Computed values

transition-state theory on optB88-vdW//r²SCAN+rVV10 predicts that tricarbonyl(1,3-cyclohexadiene)ruthenium adsorbed on disordered RuO2 layer on Ru(0001), with 3.8 OH per nm² (a model of ruthenium's native oxide) (1.57 nm² cell) (remark: not checked against measurements; a lower, reacted state exists; its electronic state is in doubt; one patch of a glass that a learned potential made) has an Arrhenius E_des for intact molecular desorption at 250 °C of 0.95 eV, a 150 °C rate constant for desorption as the intact molecule, as log10(k/s⁻¹) of 6.5, a 250 °C rate constant for desorption as the intact molecule, as log10(k/s⁻¹) of 8.7, a 350 °C rate constant for desorption as the intact molecule, as log10(k/s⁻¹) of 10.1 and a 450 °C rate constant for desorption as the intact molecule, as log10(k/s⁻¹) of 11.2.
transition-state theory on optB88-vdW//r²SCAN+rVV10 predicts that Si2H6 adsorbed on amorphous HfO2 with 6.7 OH per nm² (1.19 nm² cell) (remark: not checked against measurements; one patch of a glass that a learned potential made) has an Arrhenius E_des for intact molecular desorption at 250 °C of 0.57 eV, a 150 °C rate constant for desorption as the intact molecule, as log10(k/s⁻¹) of 8.4, a 250 °C rate constant for desorption as the intact molecule, as log10(k/s⁻¹) of 9.7, a 350 °C rate constant for desorption as the intact molecule, as log10(k/s⁻¹) of 10.6 and a 450 °C rate constant for desorption as the intact molecule, as log10(k/s⁻¹) of 11.2.
transition-state theory on rev-vdW-DF2//r²SCAN+rVV10 predicts that dicarbonyl(cyclopentadienyl)cobalt adsorbed on a full inhibitor layer of acetic acid (bound by AcOH → C2H3O2* + ½ H2; 6.7 per nm²), less one molecule per cell, on clean Cu(111) (1.48 nm² surface unit cell) (remark: not checked against measurements; with estimated vibrations) has an Arrhenius E_des for intact molecular desorption at 250 °C of 0.43 eV, a 150 °C rate constant for desorption as the intact molecule, as log10(k/s⁻¹) of 12.0 and a 250 °C rate constant for desorption as the intact molecule, as log10(k/s⁻¹) of 13.0.
transition-state theory on r²SCAN+rVV10 predicts that bis(cyclopentadienyl)nickel adsorbed on a full inhibitor layer of (dimethylamino)trimethylsilane (bound by SiMe3(NMe2) + H* → SiC3H9* + C2H7N; 2.8 per nm²), less one molecule per cell, on a-SiO2 with an OH site density of 4.1 sites/nm² (1.45 nm² surface unit cell) (remark: not checked against measurements; one patch of a glass that a learned potential made; the slab has a lower form; with estimated vibrations) has an Arrhenius E_des for intact molecular desorption at 250 °C of 0.57 eV, a log10 of the desorption prefactor of the molecularly adsorbed species in s⁻¹ at 250 °C of 16.2, a 150 °C rate constant for desorption as the intact molecule, as log10(k/s⁻¹) of 9.4, a 250 °C rate constant for desorption as the intact molecule, as log10(k/s⁻¹) of 10.7 and a 350 °C rate constant for desorption as the intact molecule, as log10(k/s⁻¹) of 11.6.